First-principles data

As measured, WO3 (P21/c) has a smallest direct gap of 3.5 eV (direct optical gap, photoelectrochemical) and a band gap of 2.7 eV. At the DFT-HSE06 level, tungsten trioxide (WO<sub>3</sub>) [#63] shows a calculated direct band gap of 2.87 eV, a calculated E<sub>g</sub> (with SOC) of 2.65 eV and a calculated minimum vertical band gap in the presence of SOC of 2.85 eV.

According to r2SCAN+rVV10 shifted to the HSE06 gap, AgMgBr3 [P-31m] has a RI (long-wavelength limit) of 1.95, an ε<sub>∞</sub> of 3.79, an index of refraction at 589 nm of 2.00, a double refraction at long wavelengths of 0.066, an optical birefringence at 589 nm of 0.072 and a ν<sub>d</sub> of 26.

According to r2SCAN+U+rVV10, Ag3VCl7 [Cm] has a spontaneous magnetization of 0.043 T.

According to r2SCAN+rVV10, C<sub>15</sub>H<sub>10</sub>BrClO [#2] has an E above hull of 217 meV per atom, an E<sub>coh</sub> of 5.21 eV atom⁻¹ and a density of 1.77 g/cm³.

According to DFT-r2SCAN, Sr2MgIn [Cmcm] has a m(Sr) of 0.07 μ_B.

At the DFT-r2SCAN level, Al<sub>2</sub>PdNi [#123] shows a plasma frequency of 7.35 eV, a r.m.s. Fermi speed of 8.92 ×10⁵ m/s, a ρλ of 8.27 ×10⁻¹⁶ Ω m², a plasma frequency along the direction where it is lowest of 7.15 eV, a largest principal plasma frequency of 7.45 eV and a product of bulk resistivity and mean free path (ρ<sub>0λ</sub>) along the optimal axis of 8.09 ×10⁻¹⁶ Ω m².

According to r2SCAN+U, VNpLiO<sub>6</sub> [#2] has a V/N of 14 Å^3/atom.

According to DFT-r2SCAN, Cu<sub>3</sub>SrP<sub>2</sub> [#12] has an E<sub>form</sub> of -0.6 eV atom⁻¹.